Crystal, Case, Theory, Result
reactant complex (RC) of the protolysis NbF₅(g) + CH₃SH(g) → Nb(CH₃S)F₄(g) + HF(g), multiplicity: singlet, ωB97X-D3(BJ), Nb-F distance (bond that the reaction breaks) 1.87 Å; Nb-F Mayer bond order (bond that the reaction breaks) 0.92; H-S distance (bond that the reaction breaks) 1.34 Å; H-S Mayer bond order (bond that the reaction breaks) 0.95; Nb-S distance (bond that the reaction forms) 2.72 Å; Nb-S Mayer bond order (bond that the reaction forms) 0.49
the transition state of the gas-phase protolysis NbHF4 + H2 → NbH2F3 + HF, singlet path, ωB97X-D3(BJ), Nb-F distance (breaking bond) 2.18 Å; Nb-F Mayer bond order (breaking bond) 0.41; H-H distance (breaking bond) 1.05 Å; H-H Mayer bond order (breaking bond) 0.33; Nb-H distance (forming bond) 1.89 Å; Nb-H Mayer bond order (forming bond) 0.63